Calculated properties

Compound & Symmetry & System & Method & Result \\
\hline
NbCrN & P4/nmm, no. 129 & -2% uniaxial strain along [001] & HSE & DOS within ~0.2 eV of E$_{F}$ 0.306 states/eV per atom; strain energy 7.037 meV atom⁻¹; uniaxial stress σ (positive in tension) -10.68 GPa \\
CuSc$_{2}$O & R3m, no. 160 & +1.5% biaxial strain in the (0001) plane & r²SCAN+rVV10 & volume 15 Å³/atom \\